PbFCl, nanosheet by LDA => ionization energy 7.26 eV